DFT results

RPBE at r²SCAN's lattice gives O on N's site next to S on N's site in wurtzite AlN (space group P63mc) (charge 0, C1 symmetry) an average O–Al bond length over 2 bonds to the defect O of 1.784 Å.